Simulation summary

When a 3-atom Nb cluster on bare β-Si₃N₄(0001) (lowest-energy isomer identified, without surface reaction) is calculated with PBEsol (remark: the same calculation in r2SCAN+rVV10 missed its lab check; a much lower form may have been missed; the program warned about an electronic state; the surface is metastable, as it has a lower form), the binding energy per atom relative to free atoms (positive = bound) is 7.32 eV.

We ran PBEsol on a 5-atom Sn cluster on a free monolayer of MoS2, with one top S in 16 missing (lowest form found, unreacted with the surface) (remark: the same calculation in r2SCAN+rVV10 missed its lab check; the program warned about an electronic state) and found that its binding energy per atom relative to free atoms (positive = bound) is 3.27 eV.